Simulation summary

1. HfZrO4 in Pc, Si on Hf's site next to a vacancy of Hf, an ordered alloy: r²SCAN (remark: the host may rearrange around Si_Hf–v_Hf(0); the host may rearrange around Si_Hf–v_Hf(-1)) transition level above valence band (0/-1) 0.89 eV
2. HfO2 in Pca21, Ti_{Hf}-O_{i} associate: PBE0 transition level above valence band (+2/0) 1.43 eV, transition level above valence band (0/-2) 2.82 eV, transition level above valence band (-2/-3) 4.44 eV, transition level above valence band (-3/-4) 5.88 eV
3. CdSbS2Cl in Pnma, Cl_{S}, Wyckoff position 4c at (0.24, 0.25, 0.33): DD-RSH-CAM transition level above valence band (+1/-1) 2.21 eV, transition level below conduction band (+1/-1) 0.44 eV
4. PtN2S2 in C2/m, Si_{N}: r²SCAN+rVV10 with HSE06 band edges transition level above valence band (+1/0) 1.90 eV, transition level below conduction band (+1/0) 0.77 eV, transition level above valence band (0/-1) 2.12 eV, transition level below conduction band (0/-1) 0.55 eV
5. Bi2Ca4O in I4/mmm, V_{Ca}, Wyckoff position 4c at (0, 0.5, 0): r²SCAN+rVV10 with HSE06 band edges transition level above valence band (0/-1) 0.01 eV, transition level below conduction band (0/-1) 1.42 eV, transition level above valence band (-1/-2) 0.03 eV, transition level below conduction band (-1/-2) 1.39 eV
6. In2AgAsS2 in I-4m2, O_{As}: r²SCAN+rVV10 with HSE06 band edges (remark: further charges may be stable) transition level above valence band (+1/-1) 0.72 eV, transition level below conduction band (+1/-1) 0.08 eV
7. La2NBr2F in Ibam, V_{N}: r²SCAN with HSE06 band edges (remark: further charges may be stable) transition level above valence band (+3/+2) 1.43 eV, transition level below conduction band (+3/+2) 2.33 eV, transition level above valence band (+2/+1) 2.48 eV, transition level below conduction band (+2/+1) 1.28 eV
8. α-quartz GeO2, Hf_{Ge}-V_{Ge} associate: PBE0 (remark: Hf_Ge–v_Ge(-2) can rearrange into a lower defect; Hf_Ge–v_Ge(-4) may not be converged) transition level above valence band (-2/-4) 5.03 eV